Simulation summary

Crystal & Symmetry & System & Method & Remark & Result \\
\hline
Ga3AlN3As & Cm, no. 8 & - & MACE-MPA-0 (machine-learned potential) & - & lowest optical-branch frequency at the BZ center (negative for an imaginary mode) 88.63 cm-1 \\
BeZn2SeTe2 & P63mc, no. 186 & - & PBEsol & - & hole effective mass m_h* harmonically averaged over directions 0.270 m_e; arithmetic mean of the Voigt and Reuss shear moduli 28.91 GPa; VRH Young's modulus 74.23 GPa; C11 96.57 GPa; C12 38.59 GPa \\
In3Al4Sb7 & R3m, no. 160 & - & PET-OMAD-S (machine-learned potential) & - & formation enthalpy -0.1 eV/atom \\
Zr4CN2 & I-4m2, no. 119 & using the Nb4CN2 cell parameters & HSE06 & - & electronic DOS in a window of about ±0.2 eV centered on the Fermi energy 0.503 states/eV per atom \\
KIrO2 & P63/mmc, no. 194 & - & r²SCAN & without LO-TO splitting & highest Γ-point phonon frequency 533 cm-1 \\
MgCd3Ge2O8 & R-3m & - & PET-OMat-S+D3(BJ) (machine-learned potential) & - & compression modulus 146 GPa \\
In2Al2NP3 & P3m1, no. 156 & - & r²SCAN & - & formation enthalpy -0.4 eV/atom \\
VOCl & Pmmn & - & rVV10 & - & net magnetic moment μ 0.7 μB/atom \\
Cr3N & P-6m2, no. 187 & using the Co3N cell parameters & PBEsol & - & ⟨d_NN⟩ 2.069 Å; average distance from the Cr site to its first coordination shell 2.321 Å \\
Ti3PtB4 & Pmmm, no. 47 & using the V3PtB4 cell parameters & BLYP & - & electronic DOS in a window of about ±0.2 eV centered on the Fermi energy 0.384 states/eV per atom \\
ReIn & P6/mmm, no. 191 & - & r²SCAN & - & atomic volume 20 Å3/atom \\
La3YBi4 & Cmmm, no. 65 & - & HSE06 & - & calculated band-gap energy 0.0 eV \\
CsMgCuSe2 & Cmme & - & LDA & doubtful: it includes the strain energy of another functional's geometry & formation enthalpy -0.9 eV/atom \\
KPbIrH6 & P3m1, no. 156 & - & PBEsol & - & compression modulus 19 GPa \\
Hf3Co2In3 & P-62m, no. 189 & - & r²SCAN & - & electronic DOS in a window of about ±0.2 eV centered on the Fermi energy 0.460 states/eV per atom \\
ZnO & P63mc & +1% biaxial strain in the (11-20) plane & r²SCAN & without LO-TO splitting & highest Γ-point phonon frequency 559 cm-1 \\
CaPt2BP & I4mm, no. 107 & - & HSE06 & - & electronic DOS in a window of about ±0.2 eV centered on the Fermi energy 0.285 states/eV per atom \\
Ag5Sn & R32, no. 155 & - & PET-MAD-S 1.6 (machine-learned potential) & - & C44 24.75 GPa; isotropic Poisson ratio (VRH) 0.367; polycrystalline P-wave velocity 3.435 km/s; transverse elastic wave velocity in the polycrystal 1.573 km/s; Θ_D (elastic) 200.3 K \\
Mo4InB2P & P-6m2, no. 187 & - & PBEsol & - & formation enthalpy -0.3 eV/atom \\
SrSnTeO6 & P312, no. 149 & - & r²SCAN & - & atomic volume 15 Å3/atom \\
CsNaMg2Sb2 & P-3m1, no. 164 & - & LAK & doubtful: it includes the strain energy of another functional's geometry & formation enthalpy -0.6 eV/atom \\
HfPd2Zn & P63/mmc, no. 194 & - & PBEsol & - & lowest optical-branch frequency at the BZ center (negative for an imaginary mode) 71.62 cm-1; basal-plane resistivity due to electron-phonon scattering at 300 K 17.52 μΩ·cm; phonon resistivity ρ_ph parallel to c at T = 300 K 19.48 μΩ·cm; λ_ep 0.344; conduction-electron mean free path at 300 K 7.386 nm \\
Hf2NbIn & P4/mmm & - & MACE-MPA-0 (machine-learned potential) & - & arithmetic mean of the Voigt and Reuss shear moduli 45.23 GPa; VRH Young's modulus 119.6 GPa; C11 140.2 GPa; C12 101.6 GPa; C13 86.95 GPa; C33 177.8 GPa \\
Pb4SnS3Te2 & Imm2, no. 44 & - & LAK & doubtful: it includes the strain energy of another functional's geometry & formation enthalpy -0.5 eV/atom \\